Calculations on a pair of neutral Co and Hf atoms in vacuum (ΔE = E<sub>pair</sub> − ΣE_atom, lowest electronic state identified) with scalar-relativistic CCSD(T) (remark: not checked against measurements; lacks spin-orbit coupling, which matters here; less sure, as one determinant describes the pair poorly) yield an interaction potential at an internuclear distance of 1 Å of 121.5 eV, an interaction potential at an internuclear distance of 1.1 Å of 70.40 eV, an interaction potential at an internuclear distance of 1.2 Å of 40.00 eV, an interaction potential at an internuclear distance of 1.8 Å of -1.704 eV and an interaction potential at an internuclear distance of 2 Å of -2.551 eV.
Calculations on an isolated pair of neutral F and Mg atoms (lowest electronic state found, relative to the separate atoms) with scalar-relativistic PBE0 (remark: not checked against measurements) yield an interaction potential at an internuclear distance of 0.9 Å of 45.87 eV, an interaction potential at an internuclear distance of 1 Å of 26.20 eV, an interaction potential at an internuclear distance of 1.1 Å of 13.22 eV, an interaction potential at an internuclear distance of 1.2 Å of 5.334 eV, an interaction potential at an internuclear distance of 1.3 Å of 0.670 eV and an interaction potential at an internuclear distance of 1.4 Å of -2.011 eV.
With scalar-relativistic LDA, we obtain for an isolated pair of neutral He and Te atoms (lowest electronic state found, relative to the separate atoms) (remark: not checked against measurements) an interaction potential at an internuclear distance of 1.4 Å of 3.288 eV, an interaction potential at an internuclear distance of 1.5 Å of 2.197 eV, an interaction potential at an internuclear distance of 1.6 Å of 1.558 eV, an interaction potential at an internuclear distance of 1.8 Å of 1.002 eV, an interaction potential at an internuclear distance of 2 Å of 0.853 eV and an interaction potential at an internuclear distance of 2.2 Å of 0.407 eV.
Calculations on a pair of neutral Xe and La atoms in vacuum (ΔE = E<sub>pair</sub> − ΣE_atom, lowest electronic state identified) with scalar-relativistic CCSD(T) (remark: not checked against measurements) yield an interaction potential at an internuclear distance of 3 Å of 0.430 eV, an interaction potential at an internuclear distance of 3.25 Å of 0.182 eV, an interaction potential at an internuclear distance of 3.5 Å of 0.090 eV and an interaction potential at an internuclear distance of 3.75 Å of 0.052 eV.